First-principles data

| formula | system | functional | remark | net Mo gain per ALD cycle at a substrate temperature of 200 °C [atoms/nm²] |
|---|---|---|---|---|
| thermal ALD of Mo on Mo(110) from Mo(CH2CHCHCH2)3, then O3, then H2 | doses: 10 Pa for 2 s then 100 Pa for 10 s then 100 Pa for 10 s, with 5 s purges | a mean-field microkinetic model on RPBE//rev-vdW-DF2 (worse than guessing on published processes) | this model missed its lab check; depends on steps whose barriers are unknown; the precursor already loosens a ligand as it lands; the model has no sink for the precursor's carbon, so any that stays limits growth; saturation is unsure, as dense layers rebuild the surface; no growth of Mo, with solid Mo4O11 favoured; that may be false, as this functional puts deposition too far uphill; not yet steady | 0.00 |